DFT results

When gaseous Ta(OEt)2⁻ (triplet, anion of: diethoxotantalum) is calculated with ωB97M-V//ωB97X-D3(BJ) (remark: the singlet is spin-contaminated, so the true gap is probably about twice this; a ground state's spin is unsure), the electronic energy of the singlet relative to the triplet is 0.32 eV.

We ran B2GP-PLYP-D3(BJ)//ωB97X-D3(BJ) on the gas-phase dissociative electron attachment e⁻ + Ga(SMe)3 → Ga(SMe)2⁻ + SMe (remark: not checked against measurements) and found that its thermochemical threshold energy at 0 K is 1.16 eV.

When the CH₂C(C)NH₂ adsorbate on Co(0001) is calculated with optB88-vdW//rev-vdW-DF2 (remark: the same calculation in rev-vdW-DF2 missed its lab check), the formation energy (against CH4(g), NH3(g) and H2(g)) is 3.27 eV.

When the gas-phase dissociative ionization e⁻ + Zr(MeCp)2Me → Zr(MeCp)2 + CH3⁺ + 2 e⁻ is calculated with PBE0-D3(BJ)//ωB97X-D3(BJ) (remark: not checked against measurements), the thermochemical threshold energy at 0 K is 12.85 eV.

When an Al atom (bonded to 4 O at 1.75 to 1.80 Å; 2.4 Å from the defect's centre; 4.2 Å into the amorphous Al2O3 from the interface) at an O vacancy (charge +2; 4.4 Å into the amorphous Al2O3 from the interface) in a stack of amorphous SiO₂ with an amorphous Al₂O₃ overlayer is calculated with HSE06 ΔSCF (remark: atoms' shifts narrowly missed their lab check; one small model of the interface; includes a wider rearrangement of the stack; the frozen core made Al's shifts 12% off in test molecules; not converged with the cell's size), the core-level Al 2p binding-energy shift (relative to the same atom without the defect) is 2.20 eV.

We ran DFT-HSE06 on Zr on W's site in free-standing monolayer 2H-WSe2 (remark: such values missed their lab check) and found that its transition level above valence band (+1/0) is -0.10 eV, its transition level below conduction band (+1/0) is 2.18 eV, its transition level relative to the vacuum level (+1/0) is -5.58 eV, its transition level above valence band (0/-1) is 0.70 eV, its transition level below conduction band (0/-1) is 1.38 eV and its transition level relative to the vacuum level (0/-1) is -4.78 eV.

When the reaction SiCl2* → SiCl* + Cl* on Mo(110) is calculated with r²SCAN+rVV10//rev-vdW-DF2 (remark: the same calculation in rev-vdW-DF2 missed its lab check; further bonds break past the saddle), the activation barrier from the adsorbed reactant is 0.02 eV and the energy of the transition state relative to the gas-phase reactant is -3.45 eV.

We ran r²SCAN+rVV10 on Ce-doped tetragonal ZrO₂ (P42/nmc) with 6.25% of the cation sites substituted (lattice-matched to the polar phase's (111) plane under 0% biaxial strain, own minimum-energy orientation, cation disorder from a single Zr₃₀Ce₂O₆₄ SQS) and found that its effective coordination number of Ce is 7.5, its mean bond length of Ce is 2.293 Å, its effective coordination number of Zr is 6.6, its mean bond length of Zr is 2.157 Å, its effective coordination number of O is 3.3 and its mean bond length of O is 2.165 Å.